First-principles data

optB88-vdW//rev-vdW-DF2 gives SiH3F adsorbed on Mo(321) (remark: the same calculation in rev-vdW-DF2 missed its lab check; some starts fell apart, so it may be short-lived) an adsorption energy ΔE_ads (exothermic negative) of -2.13 eV and a ΔE_f (vs. HF(g), SiH4(g), H2(g)) of -3.29 eV.
RPA+rSE@PBEsol//r2SCAN+rVV10 gives MoOCl4 on hydroxylated α-quartz SiO2(0001) with 9.7 geminal (Q2) silanols per nm² (adsorbed without dissociation, 0.70/nm²) (remark: not checked against measurements) an adsorbate binding energy E_b (more negative = stronger binding) of -0.83 eV.
RPBE-D3//r2SCAN+rVV10 gives Ru(EtCp)2 adsorbed on chlorinated monoclinic HfO2(-111), with 2.3 terminal Cl and 6.9 bridging Cl per nm² (adsorbed without dissociation, 0.76/nm²) (remark: not checked against measurements) an adsorbate binding energy E_b (more negative = stronger binding) of -0.67 eV.
RPBE//rev-vdW-DF2 gives C2H4 adsorbed on Si-terminated NbSi2(10-12) (remark: the same calculation in rev-vdW-DF2 missed its lab check) an adsorption energy ΔE_ads (exothermic negative) of -0.48 eV and a ΔE_form (ref. CH4(g) and H2(g)) of 1.95 eV.
HSE06-D3//r2SCAN+rVV10 predicts that HCl adsorbed on Si(100)-(2×1), with one Cl on each dimer atom (coverage 0.85 per nm², intact) (remark: not checked against measurements) has an adsorbate binding energy E_b (more negative = stronger binding) of -0.16 eV.
vdW-DF2 gives Hf(OtBu)4 adsorbed on Ru(0001), with a quarter layer of O in hcp hollows (2×2) (coverage 0.57 per nm², intact) (remark: not checked against measurements; a bond of the surface opens) an adsorbate binding energy E_b (more negative = stronger binding) of -0.65 eV.
RPBE//rev-vdW-DF2 predicts that Si3H8 on Si-terminated tetragonal WSi2(112) at an initial Si adatom coverage of 9.6 × 10¹⁴ cm⁻² (cell cross-section 1.24 nm^2) (remark: the same calculation in rev-vdW-DF2 missed its lab check on clean surfaces) has an adsorption energy ΔE_ads (exothermic negative) of 0.48 eV and a coverage-induced change in adsorption energy from the clean surface (positive if weaker) of 0.21 eV.
HSE06-D3//r2SCAN+rVV10 predicts that GaCl3 adsorbed on hydroxylated β-Ga2O3(010) with 5.8 terminal OH and 5.8 bridging OH per nm² (adsorbed without dissociation, 0.73/nm²) (remark: not checked against measurements; counts from the monomer, though the vapour can be largely dimers) has an adsorbate binding energy E_b (more negative = stronger binding) of -1.98 eV.
rev-vdW-DF2 gives the Rh(acac)3 adsorbate on the (111) face of Rh bearing an adlayer of 5.1 hydrogen atoms per square nanometer (1.57 nm² cell, acac: acetylacetonate) (remark: this method missed its lab check on clean surfaces) an adsorption energy ΔE_ads (exothermic negative) of -2.34 eV and a coverage-induced change in adsorption energy from the clean surface (positive if weaker) of 0.10 eV.
ωB97M-V//r2SCAN+rVV10 predicts that CO2 on the hydroxylated (-111) facet of monoclinic-phase ZrO2 bearing 4.5 bridging OH nm⁻² (adsorbed without dissociation, 0.75/nm²) (remark: not checked against measurements; a bond of the surface opens) has an adsorbate binding energy E_b (more negative = stronger binding) of -1.20 eV.
ωB97M-V//r2SCAN+rVV10 predicts that ZrCl4 adsorbed on Ge(100)-(2×1) with one OH and one H per dimer, all OH on the same side of the row (adsorbed without dissociation, 0.78/nm²) (remark: not checked against measurements; at best metastable, as a reacted form is lower in r2SCAN+rVV10) has an adsorbate binding energy E_b (more negative = stronger binding) of -1.84 eV.
r2SCAN+rVV10 predicts that Co(EtCp)2 adsorbed on bare Cu(111) (adsorbed without dissociation, 0.67/nm²) (remark: this method missed its lab check) has an adsorbate binding energy E_b (more negative = stronger binding) of -1.66 eV.
rev-vdW-DF2 predicts that Sc(Me-amd)3 adsorbed on Al/Sc-terminated Al3Sc(111) (Me-amd: N,N'-dimethylacetamidinate) (remark: this method missed its lab check) has an adsorption energy ΔE_ads (exothermic negative) of -2.63 eV and a formation energy w.r.t. Sc(s) + CH4(g) + NH3(g) + H2(g) of 7.33 eV.
r2SCAN+rVV10 gives MeOH adsorbed on bare monoclinic WO3(001) (adsorbed without dissociation, 0.92/nm²) an adsorbate binding energy E_b (more negative = stronger binding) of -1.37 eV.
rev-vdW-DF2//r2SCAN+rVV10 gives SiF4 adsorbed on chlorinated rutile TiO2(110), with 2.6 terminal Cl and 2.6 bridging Cl per nm² (coverage 0.87 per nm², intact) (remark: not checked against measurements; depends on the slab's thickness; at best metastable, as a reacted form is lower in r2SCAN+rVV10) an adsorbate binding energy E_b (more negative = stronger binding) of -0.50 eV.
rev-vdW-DF2 gives SiCl3N(C(CH3)(NCH3))(CH3) adsorbed on Si-terminated IrSi(011) (axes b < a < c) (remark: this method missed its lab check; a lower, chelated state may have been missed) an adsorption energy ΔE_ads (exothermic negative) of -1.38 eV and an E_f vs. CH4(g), NH3(g), SiH4(g), HCl(g) and H2(g) of 0.08 eV.
rev-vdW-DF2//r2SCAN+rVV10 predicts that Si(nPr)(OMe)3 adsorbed on 4H-SiC(0001), with one OH on each top Si atom (adsorbed without dissociation, 0.56/nm²) (remark: not checked against measurements; an idealized termination) has an adsorbate binding energy E_b (more negative = stronger binding) of -0.70 eV.
HSE06-D3//r2SCAN+rVV10 predicts that SiH(NMe2)3 adsorbed on bare α-Al2O3(0001) (adsorbed without dissociation, 0.73/nm²) (remark: not checked against measurements) has an adsorbate binding energy E_b (more negative = stronger binding) of -2.67 eV.
r2SCAN+rVV10 gives C2H6 adsorbed on bare TiN(100) (coverage 0.86 per nm², intact) (remark: this method missed its lab check) an adsorbate binding energy E_b (more negative = stronger binding) of -0.33 eV.
rev-vdW-DF2//r2SCAN+rVV10 gives TiCl4 on the hydrogen-terminated diamond (111) surface (one H per top-layer C atom) (adsorbed without dissociation, 1.14/nm²) (remark: not checked against measurements; the gap nearly closes, so it's sensitive to the cell and method) an adsorbate binding energy E_b (more negative = stronger binding) of -0.37 eV.
RPBE//rev-vdW-DF2 predicts that surface-bound PF3 on PtSi (011) in the b < a < c axis setting, Si-terminated (remark: the same calculation in rev-vdW-DF2 missed its lab check) has an adsorption energy ΔE_ads (exothermic negative) of 0.21 eV and a ΔE_f (vs. HF(g), PH3(g), H2(g)) of -0.80 eV.
RPA+rSE@PBEsol//r2SCAN+rVV10 predicts that β-phase Si3N4(0001) with 6.0 NH2 and 6.0 NH per square nanometre and H2O adsorbed on it (adsorbed without dissociation, 0.67/nm²) (remark: not checked against measurements) has an adsorbate binding energy E_b (more negative = stronger binding) of -0.51 eV.
RPBE//rev-vdW-DF2 predicts that CH3CH2CHCH2 on Ir(111) (remark: the same calculation in rev-vdW-DF2 missed its lab check) has an adsorption energy ΔE_ads (exothermic negative) of -0.35 eV and a ΔE_form (ref. CH4(g) and H2(g)) of 3.48 eV.
HSE06-D3//r2SCAN+rVV10 predicts that H2/InP(110), clean surface (adsorbed without dissociation, 0.68/nm²) (remark: the same calculation in r2SCAN+rVV10 missed its lab check) has an adsorbate binding energy E_b (more negative = stronger binding) of -0.12 eV.
vdW-DF2 gives atomic Br adsorbed on bare Co(0001) (coverage 1.19 per nm²) (remark: the same calculation in r2SCAN+rVV10 missed its lab check) an adsorbate binding energy E_b (more negative = stronger binding) of -2.87 eV and an E(adsorbate/surface) − E(surface) − ½E(Br2) of -1.82 eV.
RPBE-D3//r2SCAN+rVV10 gives GaMe3 adsorbed on bare hexagonal La2O3(0001) (coverage 0.83 per nm², intact) (remark: not checked against measurements) an adsorbate binding energy E_b (more negative = stronger binding) of -1.27 eV.
r2SCAN+rVV10//rev-vdW-DF2 gives RuCp2 adsorbed on Al-terminated RuAl(100) precovered with 14.9 Al per nm² (1.61 nm² cell) (remark: the same calculation in rev-vdW-DF2 missed its lab check on clean surfaces; the layer is metastable) an adsorption energy ΔE_ads (exothermic negative) of -0.78 eV.